DFT results

At the optB88-vdW level, FeIr3Nb4 (I4/mmm, no. 139) shows a D(E) averaged from about 0.2 eV below to about 0.2 eV above E_F of 0.993 states/eV per atom.
According to DFT-LDA, CoPt (P-3m1, no. 164) has a D(E) averaged from about 0.2 eV below to about 0.2 eV above E_F of 0.763 states/eV per atom, an average Fermi velocity of 4.639 10⁵ m/s, a spin polarisation near the Fermi level of -44.72 % and a largest local magnetic moment (spin contribution) of 1.842 μ_B. When CoPt (CuAuI type, P4/mmm) is measured, the ordered moment is 1.6 μB (for Co, ordered).
According to HSEsol, In2Mn3Si (Cmmm, no. 65) has a D(E) averaged from about 0.2 eV below to about 0.2 eV above E_F of 0.438 states/eV per atom and a spin polarisation near the Fermi level of -32.53 %.
At the GGA-PBEsol level, CaAl2 (R-3m) shows a D(E) averaged from about 0.2 eV below to about 0.2 eV above E_F of 0.499 states/eV per atom.
According to r²SCAN, NiAs-type BeTe (P63/mmc) (at 5 GPa) has a D(E) averaged from about 0.2 eV below to about 0.2 eV above E_F of 0.144 states/eV per atom.
According to HSE, AsC2SnTa4 (P-6m2, no. 187) (+0.8% (0001) biaxial strain) has a D(E) averaged from about 0.2 eV below to about 0.2 eV above E_F of 0.274 states/eV per atom, an energy relative to the unstrained structure of 1.514 meV per atom and a half-trace of the in-plane stress tensor (compression negative) of 2.279 GPa.
At the HISS level, PbTaY (P4/nmm, no. 129) shows a D(E) averaged from about 0.2 eV below to about 0.2 eV above E_F of 0.721 states/eV per atom.
According to r²SCAN, Hf2S4Te2V (P3m1, no. 156) has a D(E) averaged from about 0.2 eV below to about 0.2 eV above E_F of 0.360 states/eV per atom, a spin polarisation near the Fermi level of 59.93 % and a largest local magnetic moment (spin contribution) of 1.601 μ_B.
At the GGA-PBEsol level, H2N2SnTi (P4mm, no. 99) shows a D(E) averaged from about 0.2 eV below to about 0.2 eV above E_F of 0.269 states/eV per atom.
At the GGA-PBEsol level, CrTa2 (I4/mmm, no. 139) (ε = +1% along [110], all other strain components zero) shows a D(E) averaged from about 0.2 eV below to about 0.2 eV above E_F of 1.148 states/eV per atom, an average Fermi velocity of 3.893 10⁵ m/s, an energy relative to the unstrained structure of 1.268 meV per atom and an axial stress under uniaxial loading (tensile positive) of 2.740 GPa.
At the HSE level, MoNbNiRu (F-43m, no. 216) shows a D(E) averaged from about 0.2 eV below to about 0.2 eV above E_F of 1.041 states/eV per atom.
At the GGA-PBEsol level, Ag3Ba2NiSi2 (P3m1, no. 156) (at 2 gigapascals) shows a D(E) averaged from about 0.2 eV below to about 0.2 eV above E_F of 0.437 states/eV per atom.
At the TM level, Au6BBi2 (Fm-3m, no. 225) (remark: doubtful) shows a D(E) averaged from about 0.2 eV below to about 0.2 eV above E_F of 0.380 states/eV per atom.
At the r²SCAN level, Ag2CuSn (Fm-3m, no. 225) shows a D(E) averaged from about 0.2 eV below to about 0.2 eV above E_F of 0.221 states/eV per atom and an average Fermi velocity of 12.06 10⁵ m/s.
At the optPBE-vdW level, CoFePt5 (R3m, no. 160) (uniaxial strain ∥ [0001]: +1%) shows a D(E) averaged from about 0.2 eV below to about 0.2 eV above E_F of 1.006 states/eV per atom, a spin polarisation near the Fermi level of -21.78 % and a largest local magnetic moment (spin contribution) of 2.897 μ_B.
According to HSE, Fe2Co2Ni3 (Cmmm) has a D(E) averaged from about 0.2 eV below to about 0.2 eV above E_F of 0.360 states/eV per atom, a spin polarisation near the Fermi level of -41.36 % and a largest local magnetic moment (spin contribution) of 3.231 μ_B.